Calculated properties

## tetragonal spinel lithium zinc niobate
r2SCANh results
ε_∞: 4.00
lowest optical phonon frequency at Γ: 91 cm^-1
maximum zone-center phonon frequency with LO-TO splitting: 854 cm^-1